Computed values

DFT-r2SCAN run on cadmium tin antimonide (Cd6SnSb) (P4/mmm, no. 123), Pb_Cd defect (next to 8 Cd and 2 Sb), 16.7% Pb-doped (remark: doubtful) finished: a = 5.515 Å, lattice constant c = 6.668 Å, change in average atomic volume = 3.924 %
DFT-PBEsol run on elemental selenium (Se) (Pm-3m, no. 221) finished: a = 2.788 Å, density = 6.050 g cm⁻³, average nearest-neighbor distance ⟨dNN⟩ = 2.788 Å, average nearest-neighbor distance around Se (CN = 6) = 2.788 Å [measured: Se (hexagonal-rhombohedral, gray, P3121): density 4.8 g/cm³]
DFT-PBEsol run on K3As (P63/mmc), Si substituting for As, 1 in 6 finished: a = 5.777 Å, lattice constant c = 10.32 Å, mean distance between the dopant and its 11 nearest neighbours = 3.633 Å, change in average atomic volume = 2.194 %
PBE+D3(BJ) run on BiSb3Te6 (P1, no. 1) finished: a = 4.300 Å, b lattice parameter = 7.457 Å, lattice constant c = 10.29 Å
DFT-PBE run on barium titanium tin oxide (Ba2TiSnO6) (Fm-3m, no. 225), Sb_Sn defect, 1 out of 4 finished: a = 8.220 Å, mean distance between the dopant and its 6 nearest neighbours = 2.128 Å, change in average atomic volume = 0.842 %
DFT-PBE run on β-trisilicon tetranitride (P63/m, no. 176), C_N defect (site 1 of 2), 1 out of 16 finished: a = 7.702 Å, lattice constant c = 2.952 Å, mean distance between the dopant and its 3 nearest neighbours = 1.815 Å, change in average atomic volume = 1.291 %
DFT-PBE run on Al4P2S3, film with its surfaces parallel to the (11-20) planes, ≈8-Å-thick layer, indices in the ordered crystal's lattice basis finished: a = 3.485 Å, b lattice parameter = 13.06 Å, average nearest-neighbor distance ⟨dNN⟩ = 2.285 Å, thickness d from the bottommost to the topmost atom = 8.689 Å
DFT-PBEsol run on tungsten silicide (WSi2), film with its surfaces parallel to the (110) planes, ~11 Å thick finished: a = 4.531 Å, b lattice parameter = 7.820 Å, average nearest-neighbor distance ⟨dNN⟩ = 2.536 Å, thickness d from the bottommost to the topmost atom = 9.143 Å
DFT-PBEsol run on magnesium zinc oxide (MgZnO2) (P3m1, no. 156), Li_Zn defect (site 2 of 2), 1 out of 8 finished: a = 3.250 Å, lattice constant c = 10.28 Å, mean distance between the dopant and its 4 nearest neighbours = 1.987 Å, change in average atomic volume = -0.924 %
DFT-r2SCAN run on cobalt nickel germanide (CoNiGe2) (Pmc21, no. 26) finished: a = 3.386 Å, b lattice parameter = 5.905 Å, lattice constant c = 5.229 Å, density = 8.350 g cm⁻³, average nearest-neighbor distance ⟨dNN⟩ = 2.318 Å, smallest interatomic separation = 2.313 Å
DFT-PBEsol run on gallium aluminum arsenide (Ga4AlAs5) (R3m, no. 160) finished: a = 4.005 Å, lattice constant c = 49.02 Å
DFT-PBEsol run on tetragonal scheelite BiVO4 (I41/a) finished: a = 5.108 Å, lattice constant c = 11.57 Å, density = 7.129 g cm⁻³, average nearest-neighbor distance ⟨dNN⟩ = 1.842 Å, smallest interatomic separation = 1.727 Å [measured: a = 5.147, c = 11.722 Å (tetragonal scheelite type); BiVO4 (pucherite, Pbcn): density 6.69 g/cm³]